First-principles data

According to r²SCAN+rVV10, RbK2LiI4 in Cmcm has an abs(CQ) for K of 0.823 MHz, a highest zero-field quadrupole resonance frequency of the K nuclei of 0.416 MHz, a Vzz at the Li nucleus of -0.018 ×10²¹ V/m², a (Vxx − Vyy)/Vzz at the Li site of 0.55, an abs(CQ) for Li of 0.018 MHz and a highest zero-field quadrupole resonance frequency of the Li nuclei of 0.009 MHz.
According to r2SCAN meta-GGA, Ta2FeCoIr2Zn2 in P-4m2, no. 115 has an abs(CQ) for Zn of 1.07 MHz and a highest zero-field quadrupole resonance frequency of the Zn nuclei of 0.309 MHz.
According to r²SCAN+U, Ge2V2O7 in C2/c has an abs(CQ) for V of 11.7 MHz and a highest zero-field quadrupole resonance frequency of the V nuclei of 2.32 MHz.
According to r2SCAN meta-GGA, MoRu4Al3 in P4/mmm, no. 123 has an abs(CQ) for Ru of 29.5 MHz and a highest zero-field quadrupole resonance frequency of the Ru nuclei of 8.84 MHz.
According to r2SCAN meta-GGA, Ti4VPd in C2/m has an abs(CQ) for Pd of 131 MHz and a highest zero-field quadrupole resonance frequency of the Pd nuclei of 37.3 MHz.
According to r²SCAN+U+rVV10, Be2CoBr6 in C2/c has an abs(CQ) for Co of 21.6 MHz and a highest zero-field quadrupole resonance frequency of the Co nuclei of 4.57 MHz.
At the r²SCAN+U level, Sr3CoTaO7 in Fmm2, no. 42 shows an abs(CQ) for Ta of 983 MHz and a highest zero-field quadrupole resonance frequency of the Ta nuclei of 209 MHz.
At the r2SCAN meta-GGA level, Pd2Pt8Cu in C2/m, no. 12 shows an abs(CQ) for Cu of 7.61 MHz and a highest zero-field quadrupole resonance frequency of the Cu nuclei of 4.27 MHz.